Simulation summary

HSE06 predicts that Zn(Sn) in rutile SnO₂ (charge +2, spin 2, about C2v symmetry, nucleus: Sn with 6 O at 2.02 to 2.19 Å, 3.72 Å from the atom with the most spin, mean of 4 alike) (remark: a lower, rearranged state exists; the isotropic part lacks core polarization) has a principal ¹¹⁹Sn hyperfine coupling constant of smallest magnitude of 28.1 MHz, an intermediate-magnitude principal component of the tin-119 hyperfine interaction of 29.6 MHz and a tin-119 hyperfine tensor eigenvalue with the largest absolute value of 32.7 MHz.